Calculated properties

At the r²SCAN level, calcium gold germanide (Ca₆Au₅Ge) in Cmmm shows a formation energy of -0.79 eV per atom.

At the r²SCAN level, Au3In2Si in Cmcm shows a formation energy of -0.15 eV per atom.

At the r²SCAN level, E-Mg₃Cr₂Al₁₈ shows a formation energy of -0.09 eV per atom.

According to r²SCAN, RaAc2PdO5 in P4/mbm has a formation energy of -2.81 eV per atom.

At the r2SCAN+rVV10 level, C8H7N5O2 in P-1 shows a formation energy of 0.01 eV per atom.

At the r²SCAN level, Pd2CuZn9 in P-1 shows a formation energy of -0.21 eV per atom.

At the r2SCAN+rVV10 level, C₁₄H₁₃N₅O₂S in P1̄ shows a formation energy of -0.02 eV per atom.

At the r2SCAN+rVV10 level, Rb3TlTh2S6 in C2/m shows a formation energy of -1.78 eV per atom.